Calculated properties

Calculations on an antiparallel bilayer of PtS2 in AbC AcB stacking (sites lettered from the bottom, anions in capitals, doped by two symmetric gates, carriers at 300 K, atoms held fixed) with LDA (remark: not checked against measurements) yield a share of the carriers on layer 1 from the bottom with 3×10¹³ holes per cm² of 0.55, a share of the carriers on layer 2 from the bottom with 3×10¹³ holes per cm² of 0.45, a share of the carriers on layer 1 from the bottom with 1×10¹³ holes per cm² of 0.55, a share of the carriers on layer 2 from the bottom with 1×10¹³ holes per cm² of 0.45, a share of the carriers on layer 1 from the bottom with 0.3×10¹³ holes per cm² of 0.55 and a share of the carriers on layer 2 from the bottom with 0.3×10¹³ holes per cm² of 0.45. With harmonic transition-state theory on r2SCAN+rVV10//rev-vdW-DF2, we obtain for the reaction Ru(acac)3* + H* → Ru(acac)2* + Hacac* on Ru(10-15) (Hacac: acetylacetone (enol), acac: acetylacetonate) (remark: the same calculation in rev-vdW-DF2 missed its lab check on barriers; a lower path, on which other bonds change too, may exist; the barrier may be far too high, as the path may not begin at the reactant's lowest pose; only an estimate, as no saddle converged) a log10 of the forward rate constant in s⁻¹ (200 °C, per site at unit coverages) of -6.8, a log10 of the forward rate constant in s⁻¹ (300 °C, per site at unit coverages) of -3.3, a log10 of the forward rate constant in s⁻¹ (400 °C, per site at unit coverages) of -0.9 and a log10 of the backward rate constant in s⁻¹ (300 °C, per site at unit coverages) of -12.0. Calculations on the Zr_Ta defect in ferroelectric TaLiO₃ (space group R3c) with r²SCAN yield a distance from the Zr atom to its nearest neighbour, O (charge +3) of 1.95 Å, a displacement of the Zr atom from the lattice site (charge +3) of 0.32 Å, a distance from the Zr atom to its nearest neighbour, O (charge 0) of 2.00 Å, a displacement of the Zr atom from the lattice site (charge 0) of 0.15 Å, a distance from the Zr atom to its nearest neighbour, O (charge -1) of 2.02 Å and a displacement of the Zr atom from the lattice site (charge -1) of 0.02 Å. Calculations on interstitial N₂ in a-InGaZnO with In:Ga:Zn = 1:2:1 (located by a void, where at net charge 0 it sits as N₂ in molecular form, one N free of metal bonds and the other forming a 2.46 Å Zn–N bond, electron chemical potential at the CBM, referred to gaseous N₂) with DD-PBE0 (remark: a learned potential made the glass; not checked against measurements; without dispersion; one site in one model) yield a formation energy (charge 0) of 0.82 eV. Calculations on the removal of one surface atom as Ti(g) on initially bare TiN(111), ending in Ti, after replacing 1.1 N per nm² by 3 Cl each (simulation cell with a 0.93 nm² cross-section parallel to the surface) with RPBE//r2SCAN+rVV10 (remark: not checked against measurements; an upper bound; its electronic state is in doubt) yield a removal energy (at the easiest site found, with any ligands taken from the surface) of 5.62 eV. Calculations on an O vacancy with added H near the interface of La-doped HfO2/SiO2 on Si(001) (0.2 Å into the amorphous HfO2 from interface 2, the first interface of SiO2 with HfO2) with HSE (remark: one site in one model; includes a wider rearrangement of the stack; a lower structure may be missing; not checked against measurements) yield a binding energy (positive if bound) relative to interstitial H 4.2 Å into the amorphous HfO2 (Fermi level at the CBM of Si) of -0.49 eV. Calculations on a freestanding (100)-oriented Hf₀.₅Zr₀.₅O₂ thin film 6 cation layers thick, cut from the ferroelectric orthorhombic Pca2_1 phase (polar axis c, Hf and Zr in alternate planes, 1×2 cell, bare, doped with 1 Ge for Hf per 51 Å² cell, dopants in the outermost cation layer at the face with the lower vacuum level before doping) with r2SCAN+rVV10 (remark: not checked against measurements; the doped film is only metastable) yield a solution energy (taking up rutile GeO2 and giving off monoclinic HfO2) of -0.571 eV per Ge and a change on doping in the vacuum-level step (face with the higher vacuum level before doping minus face with the lower vacuum level before doping) of 0.07 eV. With r2SCAN+rVV10, we obtain for the reaction O-[C3H9Si]* + Hf(NMe2)4 → O-Hf(NMe2)3* + [C3H9Si]NMe2 (Hf(NMe2)4 = tetrakis(dimethylamido)hafnium) at a full inhibitor layer of (dimethylamino)trimethylsilane (bound by SiMe3(NMe2) + H* → SiC3H9* + C2H7N; 3.4 per nm²) on non-crystalline TiO₂ with 4.1 surface OH groups per square nanometer (cell footprint 1.46 nm²) (remark: not checked against measurements; from a constrained structure, not a true saddle; one patch of a glass that a learned potential made) a transition-state energy (relative to the separated reactants) of 0.66 eV and an activation barrier (from the adsorbed state) of 1.30 eV.